Computed values

Ba2RuPo6 (Fm-3m) / r2SCAN+rVV10 / energy of formation: -0.7 eV/atom
NaBO2 (No. 62) / DFT (r2SCAN) / energy of formation: -2.4 eV/atom; vs experimental value: NaBO2 (R-3c): formation enthalpy = -977 kJ/mol (298 K)
zircon-type TbAsO4 / DFT-PBE / energy of formation: -2.4 eV/atom
Rb2MgSiS4 (Fddd) / r2SCAN+rVV10 / energy of formation: -1.4 eV/atom
SmMnB2 (samarium manganese boride) (No. 62) / DFT (r2SCAN) / energy of formation: -0.4 eV/atom
FeVO4 (iron vanadium oxide) (No. 5) / r2SCAN+U / energy of formation: -2.0 eV/atom; vs experimental value: FeVO4 (P-1): formation enthalpy = -277.72 kcal/mol, or -2.0072 eV/atom (298 K)
Mn3O5 (P-1) / r2SCAN+U / energy of formation: -1.9 eV/atom
MnPdN (manganese palladium nitride) (No. 123) / DFT (r2SCAN) / energy of formation: -0.4 eV/atom
GdAuGa intermetallic (No. 44) / DFT (r2SCAN) / energy of formation: -0.9 eV/atom
Tl4TbTe5 (thallium terbium telluride) (No. 166) / r2SCAN+rVV10 / energy of formation: -0.6 eV/atom
Cu2P2O7 (No. 44) / DFT (r2SCAN) / energy of formation: -1.8 eV/atom
Gd2O2Se (No. 164) / hybrid DFT (HSE06) / energy of formation: -3.2 eV/atom
HfTa2W2C5 (hafnium tantalum tungsten carbide) (No. 166), treated as non-magnetic / DFT (r2SCAN) / energy of formation: -0.4 eV/atom
CaAu3Ge (P4/nmm) / DFT (r2SCAN) / energy of formation: -0.5 eV/atom
MnRhP (manganese rhodium phosphide) (No. 189) / DFT-PBE / energy of formation: -0.6 eV/atom
Hf5Rh3 intermetallic (No. 193) / DFT (r2SCAN) / energy of formation: -0.7 eV/atom
Ba3PdPt5 intermetallic (No. 164) / DFT (r2SCAN) / energy of formation: -0.8 eV/atom
C3O2 (No. 36) / r2SCAN+rVV10 / energy of formation: -0.6 eV/atom
Ba2AuP (barium gold phosphide) (No. 225) / DFT (r2SCAN) / energy of formation: -1.1 eV/atom
O3-type NaFeO2 / r2SCAN+U / energy of formation: -1.8 eV/atom; vs experimental value: formation enthalpy = -1.81 eV/atom (trigonal, 298 K)
LiNbVF6 (lithium niobium vanadium fluoride) (No. 102) / r2SCAN+rVV10 / energy of formation: -3.1 eV/atom
Rb2TlInS4 (rubidium thallium indium sulfide) (No. 21) / r2SCAN+rVV10 / energy of formation: -1.0 eV/atom
TiTaSi4 (P6222) / DFT (r2SCAN) / energy of formation: -0.5 eV/atom
Sn2SeS (Pmc21) / DFT-PBE / energy of formation: -0.4 eV/atom